Computed values

1. Ca2MnF6 [P42/mnm], (110) surface: r2SCAN+U surface energy per unit area 0.6 J m-2